First-principles data

Calculations on an O atom (bonded to 1 In, 1 Ga and 1 Zn; 3.14 Å from the defect) at an O vacancy with one H 2.6 Å away (charge -1; as H on metal; the missing O was bonded to 3 In; the metals nearest to the vacant site are In at 1.5 Å, In at 2.0 Å, In at 2.3 Å, Ga at 3.1 Å and Zn at 3.2 Å) in a-InGaZnO (In:Ga:Zn = 2:3:1) with r2SCAN meta-GGA (remark: not checked against measurements; a learned potential made the glass; metals trap two of the electrons, and in HSE06 such forms are almost never as stable as charge +1; without the cell's charged background, about 0.2 eV higher per unit of positive charge; with the core hole its sign may differ) yield an initial-state O 1s binding-energy shift (relative to its element's mean in the defect-free film) of -0.49 eV and an initial-state O 1s binding-energy shift (relative to the same atom without the defect) of -0.35 eV.